formula  symmetry  theory  theoretical band gap [eV]
Sr4ZrN4  #2  hybrid DFT (HSE06)  1.76
Cs4K2Cd2O  #12  hybrid DFT (HSE06)  0.00
Mg2CdZnS4  I-42m  hybrid DFT (HSE06)  3.46
Fr2CeAgBr6  #225  hybrid DFT (HSE06)  4.56